DFT results

PtIn2 contact on SiGe(110) by r²SCAN with HSE06 band edges (remark: this method failed its lab check) -> ΦBn 0.78 eV, ΦBp 0.25 eV
Ti3Pt contact on InGaAs2(001) by r²SCAN with HSE06 band edges (remark: this method failed its lab check) -> ΦBn -0.13 eV, ΦBp 0.64 eV
Tl(0001) coating on MgO(001) by r²SCAN+rVV10 with HSE06 band edges -> ΦBn 3.21 eV
a-Al0.9Sc0.1O1.5 on 4H-SiC by r²SCAN with hybrid band edges (remark: a learned potential made the glass; this method failed a lab check: barrier for electrons) -> CBO (Al0.9Sc0.1O1.5 relative to 4H-SiC) 1.114 eV
CrB on β-Ga2O3(100) by r²SCAN with HSE06 band edges (remark: this method failed its lab check) -> ΦBn 0.12 eV, ΦBp 4.06 eV
SnP3 on Ge(001) by r²SCAN with HSE06 band edges (remark: this method failed its lab check) -> ΦBn 0.37 eV, ΦBp 0.28 eV
Y3Si5 contact on Si(100), with segregated Ga by r²SCAN with HSE06 band edges (remark: this method failed its lab check) -> ΦBn 0.30 eV, ΦBp 0.82 eV
HfSi2 on GaP(001) by r²SCAN with HSE06 band edges (remark: this method failed a lab check: a barrier's change between two contacts on one III–V crystal; this method failed a lab check: a barrier's change between two nitrides or other such compounds on Si or Ge) -> ΦBn 1.20 eV, ΦBp 1.04 eV
cubic HfN(100) contact on cubic ThO2(110) by r²SCAN+rVV10 with HSE06 band edges (remark: this method failed a lab check: a barrier's change between two metals on one substrate) -> ΦBn 1.15 eV, ΦBp 4.88 eV
amorphous AlGaO3 on GaAs by r²SCAN with hybrid band edges (remark: a learned potential made the glass; this method failed its lab check) -> CBO (AlGaO3 relative to GaAs) 0.803 eV, VBO (barrier for holes) 3.793 eV
Ga contact on GaSb(100) by r²SCAN with HSE06 band edges (remark: this method failed a lab check: a barrier's change between two contacts on one III–V crystal; this method failed a lab check: a barrier's change between two nitrides or other such compounds on Si or Ge) -> ΦBn 0.50 eV, ΦBp 0.03 eV [lab value: Ga on GaSb: Schottky barrier for electrons = 0.47 eV (single crystal, (110) face, in situ cleaved, n-type, UPS)]
rhombohedral As(0001) contact on monoclinic Ta2O5(110) by r²SCAN+rVV10 with HSE06 band edges (remark: this method failed a lab check: a barrier's change between two metals on one substrate) -> ΦBn 2.29 eV, ΦBp 2.40 eV